Simulation summary

Ag2TaSbO6 [Imm2], (011) surface by r2SCAN meta-GGA (remark: perhaps lowered by a distortion) → γ_surf 1.1 J m⁻²
Be4P2S [P42/nmc], (101) surface by r²SCAN+rVV10 → γ_surf 1.0 J m⁻²
(301)-oriented Li4Tc2ON4 surface [Pmma, #51] by r2SCAN meta-GGA (remark: may be polar) → γ_surf 1.5 J m⁻²
(001)-oriented MgHgZn2Te4 surface [I-4, #82] by r²SCAN+rVV10 → γ_surf 0.5 J m⁻²
(10-10)-oriented Zr2Ir3Pt3 surface [P63/mmc, #194] by r2SCAN meta-GGA → γ_surf 2.4 J m⁻²
Fr4SrCdPo4 [I222], (110) surface by r²SCAN+rVV10 → γ_surf 0.2 J m⁻²
(021)-oriented Ho2Rh3Ge5 surface [Ibam, #72] by r2SCAN meta-GGA → γ_surf 1.3 J m⁻²
Cs8O(N3)3(SeO4)F [P1], (10-1) surface by r²SCAN+rVV10 (remark: perhaps lowered by a distortion) → γ_surf 0.2 J m⁻²
(10-11)-oriented Ti2CuZn3 surface [P63/mmc, #194] by r2SCAN meta-GGA → γ_surf 1.9 J m⁻²
(100)-oriented aluminium vanadate surface [F-43m, #216] by r2SCAN meta-GGA (remark: may be polar) → γ_surf 0.9 J m⁻²
(0001)-oriented CoPo2 surface [P-3m1, #164], spin-paired calculation by r²SCAN+rVV10 → γ_surf 0.3 J m⁻²
(112)-oriented Mo3Mn surface [P4/mmm, #123] by r2SCAN meta-GGA → γ_surf 2.9 J m⁻²